Simulation summary

Crystal, System, Functional, Remark, Result
monoclinic ZrO2, "(O(i)–H(i)) defect complex, charge 0, spin 1/2, about C1 symmetry, nucleus: O with 1 O at 2.04 Å, 3 Zr at 2.20 to 2.22 Å and 1 H at 2.31 Å, with the most spin", HSE06 hybrid DFT, this charge is never the stable one, integrated p spin density inside the atomic PAW sphere 0.594 electrons
"NiAl(110) surface carrying 4.3 adsorbed chlorine atoms per nm², with no adsorbates beforehand", A = 0.92 nm² per surface cell, rev-vdW-DF2//r²SCAN+rVV10, r2SCAN+rVV10 missed its lab check on level shifts, "electron work function 4.99 eV; modification-induced work function change, ΔΦ 0.10 eV"